PdPtAgGa [I4/mmm], -2% biaxial strain in the (001) plane by PBEsol (remark: without LO-TO splitting) => highest phonon wavenumber at q = 0 (without LO–TO splitting) 234 1/cm
tetragonal Al4V2Hf [I4/mmm] by HSE03+SOC (remark: without LO-TO splitting) => highest phonon wavenumber at q = 0 (without LO–TO splitting) 417 1/cm